Calculated properties

We ran TASK on a regular Si-Si bond with added Cl near the interface of nitrided SiO2 on Si(001) (1.2 Å into the Si from interface 1) (remark: one site in one model; one charge is only metastable; the defect moves or rebonds away from this site; the same calculation in HSE06 missed its lab check) and found that its energy of the 0/-1 charge transition level above the valence-band maximum of silicon is -0.07 eV.

When B on Si's site near the interface of HfO2 on Si(001) (0.0 Å into the amorphous HfO2 from interface 1, the upper (001) face of Si against HfO2) is calculated with TASK (remark: one site in one model; a metastable level in HSE06; includes a wider rearrangement of the stack; the same calculation in HSE06 missed its lab check), the energy of the +1/0 charge transition level above the valence-band maximum of silicon is 0.51 eV.

When a Si vacancy near the interface of HfO2/SiO2 on Si(110) (4.4 Å into the Si from interface 4, the lower (110) face of Si against SiO2, at a site bonded to 4 Si) is calculated with HISS (remark: one site in one model; one charge is only metastable; the same calculation in HSE06 missed its lab check), the energy of the +2/+1 charge transition level above the valence-band maximum of silicon is -0.33 eV and the energy of the -1/-2 charge transition level above the valence-band maximum of silicon is 1.50 eV.